formula & space group & method & states at the Fermi level [per eV per atom] \\
\hline
Ga2ZnAu8 & P-1 & r²SCAN & 0.22 \\